* Mg31WC48 [Cm]: r2SCAN largest site-resolved magnetic moment 0.76 μB, magnetisation μ_0M 0.00 T, energy advantage of parallel spin alignment over the best alternative arrangement -2 meV per magnetic atom